According to r²SCAN, Se1 Te1 Ti1 [#164] (substrate: Si(111)) has a strain at the best simple match to Si(111) of 4.9 %, a strain at the best match to Si(111) that keeps its symmetry of 4.9 %, a strain at the best simple match to Si(111) that keeps its symmetry of 4.9 % and a smallest cell that fits Si(111) within 2% of 154 Å².